| formula | case | method | mean Si–O distance (3 O neighbours) at the defect Si with the shorter distance to its nearest O, 96-site cell, 1 k-point [Å] | ⟨d(Si–O)⟩ over 4 neighbours for the defect's Si with the longer nearest O separation (96-site supercell, one k-point) [Å] |
|---|---|---|---|---|
| baddeleyite-type HfO2 | silicon–silicon defect pair (Si_Hf–Si_Hf), C1-symmetric defect with net charge +1 | PBEsol at r2SCAN's lattice | 1.674 | 1.761 |